Simulation summary

a Ge dangling bond (backed by three Si) near the interface of SiO2 on relaxed Si0.75Ge0.25(001), 0.5 Å into the Si0.75Ge0.25 from interface 2, total charge 0, reaction: Ge• + HCl → Ge-Cl + H | HSE06 + transition-state theory with a kT/h prefactor (remark: one path at one site in one model; the released atom ends up bonded, not free; not checked against measurements) | log₁₀ of the forward reaction rate (s⁻¹) including zero-point energy at 125 °C: 1.3 | log₁₀ of the forward reaction rate (s⁻¹) including zero-point energy at 400 °C: 6.3 | log10 kr (s⁻¹, ZPE-corrected, T = 125 °C): 2.0 | log10 kr (s⁻¹, ZPE-corrected, T = 400 °C): 6.7
vacant O site near the junction of SiO₂ with the (110) surface of Si, 0.1 Å into the Si from interface 1, total charge 0, reaction: Si-Si + H2 → Si-H + H-Si | RPBE + transition-state theory with a kT/h prefactor (remark: one path at one site in one model; not checked against measurements) | log₁₀ of the forward reaction rate (s⁻¹) including zero-point energy at 125 °C: -15.3 | log₁₀ of the forward reaction rate (s⁻¹) including zero-point energy at 400 °C: -3.6 | log10 kr (s⁻¹, ZPE-corrected, T = 125 °C): -15.3 | log10 kr (s⁻¹, ZPE-corrected, T = 400 °C): -3.5
Si DB backed by three C atoms near the 4H-SiC(112̄0)/SiO₂ interface, 0.8 Å into the 4H-SiC from interface 1, total charge +1, reaction: Si-H + H in a bond of the channel → bare Si + H2 | HISS + transition-state theory with a kT/h prefactor (remark: one path at one site in one model; the bonds that change differ from those named; the H2 is bound to the site; may include a change elsewhere in the stack; the same calculation in HSE06 missed its lab check) | log₁₀ of the forward reaction rate (s⁻¹) including zero-point energy at 125 °C: -1.3 | log₁₀ of the forward reaction rate (s⁻¹) including zero-point energy at 400 °C: 4.7 | log10 kr (s⁻¹, ZPE-corrected, T = 125 °C): 0.9 | log10 kr (s⁻¹, ZPE-corrected, T = 400 °C): 6.0
Si DB backed by three Si atoms near the Si(001)/HfO₂ interface, 0.6 Å into the Si from interface 1, the upper (001) face of Si against HfO2, total charge 0, reaction: Si-F + H2O → Si-OH + HF | HISS + transition-state theory with a kT/h prefactor (remark: one path at one site in one model; the bonds that change differ from those named; an end point may not be fully relaxed; more than one step, with one saddle converged; not checked against measurements) | log₁₀ of the forward reaction rate (s⁻¹) including zero-point energy at 125 °C: 0.4 | log₁₀ of the forward reaction rate (s⁻¹) including zero-point energy at 400 °C: 5.7
unbroken Si-O bond near the HfSiO₄-on-Si(001) interface, 0.1 Å into the Si from interface 1, the upper (001) face of Si against HfSiO4, total charge 0, reaction: among the atoms of Si-O + H2O, a step that breaks O-H and forms Si-O and O-H | HISS + transition-state theory with a kT/h prefactor (remark: one path at one site in one model; a more direct path may be much lower; not checked against measurements) | log₁₀ of the forward reaction rate (s⁻¹) including zero-point energy at 125 °C: -7.6 | log₁₀ of the forward reaction rate (s⁻¹) including zero-point energy at 400 °C: 1.0 | log10 kr (s⁻¹, ZPE-corrected, T = 125 °C): 8.3 | log10 kr (s⁻¹, ZPE-corrected, T = 400 °C): 10.4
a Ge dangling bond (backed by two Si and one Ge) near the interface of SiO2 on relaxed Si0.5Ge0.5(001), 0.9 Å into the Si0.5Ge0.5 from interface 1, total charge 0, reaction: Ge-H → H in one of that atom's back bonds | r²SCAN + transition-state theory with a kT/h prefactor (remark: one path at one site in one model; the same calculation in HSE06 missed its lab check) | log₁₀ of the forward reaction rate (s⁻¹) including zero-point energy at 125 °C: -6.4 | log₁₀ of the forward reaction rate (s⁻¹) including zero-point energy at 400 °C: 1.7